Computed values

| formula | case | functional | remark | ΔE_ads for the molecularly adsorbed state (negative = stable) [eV] |
|---|---|---|---|---|
| clean Ru(0001) | HfCl4 adsorbed on a full inhibitor layer of (dimethylamino)dimethyl(octyl)silane (bound by SiMe2(nOct)(NMe2) → SiC12H28N* + ½ H2; 1.9 per nm²), 1.57 nm² supercell | optB88-vdW//r2SCAN+rVV10 | not checked against measurements; it binds more strongly between the inhibitors; the inhibitors move aside, over an unknown barrier | -0.92 |
| non-crystalline HfO2 with 6.7 surface OH groups per square nanometer | HfCl4 adsorbed on a full inhibitor layer of FC6H4NH2 (bound by FC6H4NH2 + OH* → C6H5NF* + H2O; 3.3 per nm²), 1.19 nm² supercell | optB88-vdW//r2SCAN+rVV10 | not checked against measurements; it binds more strongly between the inhibitors; one patch of a glass that a learned potential made | -0.82 |
| bare TiN(100) | diethylzinc adsorbed on a full inhibitor layer of aniline (bound by aniline → C6H6N* + ½ H2; 4.5 per nm²), less one molecule per cell,, 1.78 nm² cell | optB88-vdW//r2SCAN+rVV10 | not checked against measurements; its electronic state is in doubt | -0.96 |
| clean Cu(111) | (cyclopentadienyl)tris(dimethylamido)hafnium adsorbed on a full inhibitor layer of isopropanol (bound by iPrOH → C3H7O* + ½ H2; 3.4 per nm²), 1.48 nm² supercell | rev-vdW-DF2//r2SCAN+rVV10 | not checked against measurements | -0.58 |
| non-crystalline SiO2 with 4.1 surface OH groups per square nanometer | MoO2Cl2 adsorbed on a full inhibitor layer of octylphosphonic acid (bound by OctPO3H2 + OH* → PC8H18O3* + H2O; 4.1 per nm²), less one molecule per cell,, 1.45 nm² supercell | r2SCAN+rVV10 | not checked against measurements; one patch of a glass that a learned potential made; the reference layer relaxed to a lower form; the slab has a lower form | -0.42 |
| W(110), with half a layer of O in threefold hollows (2×1) | tetrakis(dimethylamido)hafnium adsorbed on a full inhibitor layer of aniline (bound by aniline → C6H6N* + ½ H2; 3.5 per nm²), less one molecule per cell,, 1.70 nm² cell | r2SCAN+rVV10 | not checked against measurements | -1.13 |